## ScHCl [R-3m], neutral vacancy on the hydrogen sublattice (V_H), supercell size: 24 atoms
HSE06+D3(BJ) results
D(E) averaged from about 0.4 eV below to about 0.4 eV above EF: 0.070 states/eV per atom

## Ta₂WMoS₈ [P-6m2]
vdW-DF-cx results
D(E) averaged from about 0.4 eV below to about 0.4 eV above EF: 0.345 states/eV per atom

## BaSi₂ (barium disilicide) [P6/mmm], tungsten-for-silicon substitution (W_Si), substitution level 1/24
HSE06 results
D(E) averaged from about 0.4 eV below to about 0.4 eV above EF: 0.367 states/eV per atom

## Ta₃V₃Pt₂ [R32]
r2SCAN results
D(E) averaged from about 0.4 eV below to about 0.4 eV above EF: 1.080 states/eV per atom
formation energy referenced to the Pm-3n phases of V₃Pt and Ta₃Pt: 17.75 meV atom⁻¹

## LaScNiP₂ [P6₃mc], neutral lanthanum on the scandium site (La_Sc), supercell size: 30 atoms
PBEsol results
remark: doubtful: the average over energy may be far from the value at the Fermi level itself, and can even change the other way
D(E) averaged from about 0.4 eV below to about 0.4 eV above EF: 0.256 states/eV per atom

## Ta2AlC MAX phase [P63/mmc]
MS1 results
D(E) averaged from about 0.4 eV below to about 0.4 eV above EF: 0.303 states/eV per atom

## Lu₄Se₃S [Pm-3m], neutral vacancy on the lutetium sublattice (V_Lu) (next to 2 S and 4 Se), supercell size: 32 atoms
r2SCAN results
D(E) averaged from about 0.4 eV below to about 0.4 eV above EF: 0.405 states/eV per atom

## Ti2Co4Al3 [P-3m1], neutral Ti-on-Co antisite (8-fold site), 36-atom cell
MVS results
D(E) averaged from about 0.4 eV below to about 0.4 eV above EF: 0.497 states/eV per atom
spin polarisation of the electronic states near the Fermi level: 17.09 %
total magnetic moment per cell: 16.22 Bohr magnetons
largest local magnetic moment (spin contribution): 1.349 Bohr magnetons

## Ba₂PtAs₂ [C2/m], phosphorus-for-arsenic substitution (P_As) (3-fold site), substitution level 1/12
HSE06 results
D(E) averaged from about 0.4 eV below to about 0.4 eV above EF: 0.308 states/eV per atom

## In₂BPAs₂ [Imm2]
LDA results
D(E) averaged from about 0.4 eV below to about 0.4 eV above EF: 0.109 states/eV per atom

## IrNiSe₄ [C2/m]
r2SCAN+rVV10 results
D(E) averaged from about 0.4 eV below to about 0.4 eV above EF: 0.416 states/eV per atom

## Mg₂PtGaO₆ [R3], germanium-for-gallium substitution (Ge_Ga), substitution level 1/4
r2SCAN+D3(BJ) results
D(E) averaged from about 0.4 eV below to about 0.4 eV above EF: 0.388 states/eV per atom

## Cu₅AlP [P4/mmm]
PBEsol results
D(E) averaged from about 0.4 eV below to about 0.4 eV above EF: 0.299 states/eV per atom

## La₈Al₂Ge [C2/m]
rMS-RPBEl results
D(E) averaged from about 0.4 eV below to about 0.4 eV above EF: 1.049 states/eV per atom

## MgAg₂AsS₄ [I-4], neutral vacancy on the magnesium sublattice (V_Mg), supercell size: 32 atoms
LDA results
D(E) averaged from about 0.4 eV below to about 0.4 eV above EF: 0.278 states/eV per atom

## SrZn₅ [P6/mmm], copper-for-zinc substitution (Cu_Zn) (6-fold site), substitution level 1/30
r2SCAN+SOC results
D(E) averaged from about 0.4 eV below to about 0.4 eV above EF: 0.375 states/eV per atom

## HfPt₂Si₂ [I4/mmm]
TPSS results
D(E) averaged from about 0.4 eV below to about 0.4 eV above EF: 0.519 states/eV per atom

## Ge7Si4C3 [R3m], neutral Ge vacancy (site 2 of 7), 42-atom cell
BEEF-vdW results
D(E) averaged from about 0.4 eV below to about 0.4 eV above EF: 0.132 states/eV per atom

## Ni₅Co₃Cu₃ [Cm]
PBEsol results
D(E) averaged from about 0.4 eV below to about 0.4 eV above EF: 1.169 states/eV per atom
spin polarisation of the electronic states near the Fermi level: -64.87 %
largest local magnetic moment (spin contribution): 1.699 Bohr magnetons
formation energy referenced to the C2/m phases of Ni₅Cu₆ and Ni₅Co₆: 58.66 meV atom⁻¹

## Sn6Se5 [C2/m]
AM05 results
D(E) averaged from about 0.4 eV below to about 0.4 eV above EF: 0.339 states/eV per atom

## Mg₄La₅Ag [P4/mmm], copper-for-silver substitution (Cu_Ag), substitution level 1/4
HSE06 results
D(E) averaged from about 0.4 eV below to about 0.4 eV above EF: 0.848 states/eV per atom

## HfNb₅C₄ [P-1], neutral native niobium interstitial (Nbᵢ), supercell size: 30 atoms
HSE06 results
D(E) averaged from about 0.4 eV below to about 0.4 eV above EF: 0.322 states/eV per atom

## ZrBi [P2₁3], neutral interstitial carbon (Cᵢ), supercell size: 32 atoms
LDA results
D(E) averaged from about 0.4 eV below to about 0.4 eV above EF: 0.496 states/eV per atom

## Ca₃Pt₆PdB₂ [C2/m]
rVV10 results
D(E) averaged from about 0.4 eV below to about 0.4 eV above EF: 0.272 states/eV per atom

## Ti₄IrRh [P4/mmm], neutral rhodium on the iridium site (Rh_Ir), supercell size: 24 atoms
r2SCAN results
D(E) averaged from about 0.4 eV below to about 0.4 eV above EF: 0.535 states/eV per atom

## L12 Fe₃Pt [Pm-3m], indium-for-iron substitution (In_Fe), substitution level 1/24
BEEF-vdW results
D(E) averaged from about 0.4 eV below to about 0.4 eV above EF: 1.048 states/eV per atom
spin polarisation of the electronic states near the Fermi level: -43.14 %
largest local magnetic moment (spin contribution): 2.740 Bohr magnetons

## CoNi3GeSi3 [R3], Sn substituting for Ge, 1 in 4
TM results
D(E) averaged from about 0.4 eV below to about 0.4 eV above EF: 0.362 states/eV per atom

## FeRh₂Pt [P4/mmm], neutral rhodium on the platinum site (Rh_Pt), supercell size: 32 atoms
r2SCAN results
D(E) averaged from about 0.4 eV below to about 0.4 eV above EF: 0.744 states/eV per atom
spin polarisation of the electronic states near the Fermi level: 6.40 %
total magnetic moment per cell: 33.83 Bohr magnetons
largest local magnetic moment (spin contribution): 3.439 Bohr magnetons

## Ba₄MgIn [P4/mmm], neutral vacancy on the barium sublattice (V_Ba) (4-fold site), supercell size: 24 atoms
r2SCAN+SOC results
D(E) averaged from about 0.4 eV below to about 0.4 eV above EF: 1.062 states/eV per atom

## PuGa₃ [P6₃/mmc], aluminum-for-gallium substitution (Al_Ga), substitution level 1/18
LDA results
remark: not the ground state
D(E) averaged from about 0.4 eV below to about 0.4 eV above EF: 1.818 states/eV per atom
spin polarisation of the electronic states near the Fermi level: 75.69 %
total magnetic moment per cell: 31.68 Bohr magnetons
largest local magnetic moment (spin contribution): 4.782 Bohr magnetons

## beta1-Cu3Al [Fm-3m], Ru substituting for Al, 1 in 8
r2SCAN results
D(E) averaged from about 0.4 eV below to about 0.4 eV above EF: 0.333 states/eV per atom

## AuCu [Pm-3m]
r2SCAN+SOC results
D(E) averaged from about 0.4 eV below to about 0.4 eV above EF: 0.271 states/eV per atom